Formula, Symmetry, System, Functional, Remark, ΔE_sub [eV]
SrCaSn2O6, "Pmn21, orthorhombic", "Cl incorporated on the O sublattice (Cl_{O}) (site 4 of 4), 1/24 substitution", WC, doubtful: it includes the strain energy of another functional's geometry, 3.08
LaAgSb, "P63/mmc, hexagonal", "Si incorporated on the Sb sublattice (Si_{Sb}), 1/12 substitution", r2SCAN+rVV10+SOC, doubtful, 1.21
Zr5AlSb3, "P63/mcm, hexagonal", "Sn incorporated on the Al sublattice (Sn_{Al}), 1/4 substitution", HSE06 hybrid DFT, -, 0.32
Ag8Sn, "I4/mmm, tetragonal", "Pb incorporated on the Ag sublattice (Pb_{Ag}) (next to 10 Ag and 2 Sn), 1/24 substitution", PET-OMat-S (machine-learned potential), -, 0.50
V4Ni5, I4/mmm, "Cu substituting for Ni (next to 8 Ni and 4 V), 1 in 15", DFT (PBEsol), -, 0.49
Ga5Al3N6P2, "Cm, monoclinic", "Mg incorporated on the Al sublattice (Mg_{Al}) (site 3 of 3), 1/6 substitution", HSE06 hybrid DFT, -, 1.31
NaCrF6, Fm-3m, "Ca substituting for Na, 1 in 4", r2SCAN meta-GGA, "doubtful: the run may have ended in a false, metastable or unconverged electronic or spin state", -5.94
SrTcO3, "C2/m, monoclinic", "Bi incorporated on the Tc sublattice (Bi_{Tc}), 1/6 substitution", HSE06 hybrid DFT, doubtful: two programs disagree under PBEsol, 3.12
Y2Se2Te, "Immm, orthorhombic", "P incorporated on the Te sublattice (P_{Te}), 1/7 substitution", HSE06 hybrid DFT, -, 1.89
BiAs2S4, "P1, triclinic", "Te incorporated on the Bi sublattice (Te_{Bi}) (site 1 of 2), 1/4 substitution", r2SCAN meta-GGA, -, 1.67
Ba2TaRuO6, "Fm-3m, cubic", "In incorporated on the Ta sublattice (In_{Ta}), 1/4 substitution", r2SCAN meta-GGA, -, 5.47
Cu2GeS3, "Fdd2, orthorhombic", "Se incorporated on the S sublattice (Se_{S}) (site 1 of 3), 1/12 substitution", DFT (PBEsol), -, 0.39
CdTe, -, "Sn incorporated on the Cd sublattice (Sn_{Cd}), 1/16 substitution", r2SCAN meta-GGA, -, 1.46
Sr2H3B5O11, "C2, monoclinic", "F incorporated on the O sublattice (F_{O}) (site 6 of 6), 1/22 substitution", r2SCAN meta-GGA, doubtful: the cell isn't fully relaxed, 3.57
HfZr2Ru3, P4/mmm, "Nb substituting for Hf, 1 in 4", r2SCAN-L, doubtful: it includes the strain energy of another functional's geometry, 1.26
ordered In1.5Ga1.5Se4, "R-3m, rhombohedral", "Cl incorporated on the Se sublattice (Cl_{Se}) (next to 2 Ga and 2 In), 1/16 substitution", BEEF-vdW, doubtful: it includes the strain energy of another functional's geometry, -0.50